DFT results

| crystal | symmetry | system | theory | remark | result |
|---|---|---|---|---|---|
| TiSi<sub>2</sub> | Cmcm | Ni interstitial (Ni<sub>i</sub>) | DFT (r2SCAN) | - | partial charge on nickel from Bader analysis -1.84 e; Ni magnetic moment 0 μB; Ω<sub>rel</sub> 13.8 Å^3; minimum Ni-Si distance 2.12 Å |
| Ta<sub>5</sub>N<sub>6</sub> | P6<sub>3</sub>/mcm | Ni-for-Ta substitution (Ni<sub>Ta</sub>), lowest-energy inequivalent site | DFT (r2SCAN) | - | partial charge on nickel from Bader analysis 1.07 e; Ni magnetic moment 1.40 μB; Ω<sub>rel</sub> -2.1 Å^3; minimum Ni-N distance 2.13 Å |
| ScAl | Pm-3m | Ni migration by the vacancy mechanism, on Sc's site, paired with a vacancy of Sc | DFT (r2SCAN) | - | Bader charge of Ni in the lowest-energy configuration -1.89 e; Ni magnetic moment in the lowest-energy configuration 0 μB; relaxation volume Ω<sub>rel</sub> of the lowest-energy state -21.9 Å^3; closest Ni-Al contact in the lowest-energy structure 2.54 Å |
| RuTi | Pm-3m | Ni diffusing by the vacancy mechanism, substituting for Ti, as a complex with a vacant Ti site | DFT (r2SCAN) | - | Bader charge of Ni in the lowest-energy configuration -0.02 e; Ni magnetic moment in the lowest-energy configuration 1.14 μB; relaxation volume Ω<sub>rel</sub> of the lowest-energy state -9.9 Å^3; closest Ni-Ru contact in the lowest-energy structure 2.64 Å; closest Ni-Ti contact in the lowest-energy structure 2.95 Å |
| clean (010) face of orthorhombic NiSi (Pnma, shortest axis b) | - | surface Ni atom (bonded to 6 Si, and to Nb of the adsorbate; 1.3 Å below the adsorbate-free surface's top heavy atom; one of 2 alike) beside reacted NbCl5 (split into Cl3Nb (on Ni and Si), Cl (on Si) and Cl (on Ni and Si)), adsorbed at an areal density of 0.89/nm² | r²SCAN on r²SCAN+rVV10 geometries | the thin slab distorts; the surface is metastable, as it has a lower form; other products may be lower | ground-state QTAIM charge of Ni -0.46 e; net Bader charge of the core-ionized nickel atom, core-hole charge included -0.10 e |
| Ni atom inserted into amorphous TiO<sub>2</sub> | - | q = +2, mean over supercells | DFT (r2SCAN) | a learned potential made the glass | Bader charge on the nickel (Ni) atom before migration 1.33 e; total magnetization at the starting point of the migration path 2 μB; NN distance of Ni (initial state, IS, of the migration path) 1.97 Å; E<sub>strain</sub> of the glass (initial state of migration) 1.73 eV |